Computed values

Ti6Hf2C5 [R-3m, rhombohedral] was studied in WC (remark: doubtful: it includes the strain energy of another functional's geometry), where its energy of mixing ΔE_mix (reference states: Hf8C5 and Ti8C5, both in space group R-3m) equals 16.00 meV atom⁻¹.